GGA-PBEsol predicts that K<sub>2</sub>Pb<sub>2</sub>PSb (space group P3m1, no. 156) (remark: doubtful: it includes the strain energy of another functional's geometry) has a formation energy from the elements of -0.25 eV/atom.

PW91 gives BaLaAl<sub>4</sub> (space group P6/mmm, no. 191) (remark: doubtful: it includes the strain energy of another functional's geometry) a formation energy from the elements of -0.36 eV/atom.

GGA-PBEsol predicts that Ti<sub>4</sub>Al<sub>2</sub>BiSb (space group Pmmm, no. 47) (1:1 superlattice) (remark: doubtful: it includes the strain energy of another functional's geometry) has a formation energy from the elements of -0.22 eV/atom.

WC gives AgAuCuIn (space group Pmm2, no. 25) (1:1 superlattice) (remark: doubtful: it includes the strain energy of another functional's geometry) a formation energy from the elements of -0.02 eV/atom.